Computed values

| crystal | space group | case | functional | remark | highest-frequency Γ mode without LO–TO splitting [cm⁻¹] | measured |
|---|---|---|---|---|---|---|
| tetragonal Cu3 V2 | I4/mmm, no. 139 | lattice parameters set to V2Co3 values | MACE-MPA-0 (machine-learned potential) | without LO-TO splitting | 300 | - |
| trigonal Mg3 S2 Se4 Sn3 | P-3m1, no. 164 | - | DFT-r2SCAN | without LO-TO splitting | 317 | - |
| monoclinic Br1 I2 | C2, no. 5 | under uniaxial strain of +3% in the [010] direction | HSE06+D3 | doubtful: it relaxed to a cell whose proportions differ from the given one's by over 8%; without LO-TO splitting | 178 | - |
| cubic tin(IV) oxide | Pa-3, no. 205 | +2.25% [110]/[001] shear strain | HISS | without LO-TO splitting | 705 | unstrained SnO2 (rutile, P42/mnm): highest zone-centre phonon 776 cm⁻¹ (single crystal, B2g, Raman) |
| Pd4S | P-421c | +2% uniaxial strain along [110], other dimensions held | DFT-PBEsol | without LO-TO splitting | 327 | - |
| rhombohedral Bi1 Hf2 Na1 O6 | R3, no. 146 | under uniaxial strain of +3% in the [11-20] direction | DFT-r2SCAN | without LO-TO splitting | 791 | - |
| tetragonal As1 Ti1 Zr1 | I4/mmm, no. 139 | - | DFT-PBEsol | without LO-TO splitting | 352 | - |
| InAl3N3As | R3m | -0.75% biaxial strain in the (0001) plane | MACE-MPA-0 (machine-learned potential) | without LO-TO splitting | 711 | - |